Calculated properties

| Compound | System | Theory | Force pulling the SiH back (at 105.82 fs) [eV/Å] | Force pulling the SiH back (at 150.53 fs) [eV/Å] | Force pulling the SiH back (at 213.66 fs) [eV/Å] |
|---|---|---|---|---|---|
| 4H-polytype SiC(0001) with a full layer of H, one on each top Si atom | recoil ejection of SiH from the surface, kick 50° from the outward normal at a random open azimuth to the group SiH as a whole, which has 3 Si-C bonds to the surface and whose Si lies 1.49 Å below the highest atom, 0.98 nm² cell at 0 K, one trajectory after a recoil of 14.91 eV | r2SCAN molecular dynamics | 0.61 | 0.13 | -0.02 |